DFT results

When a SnCaP(001) slab [P4/nmm] (terminated by Ca over P) is calculated with r2SCAN+rVV10, the surface energy γ is 0.55 J/m2.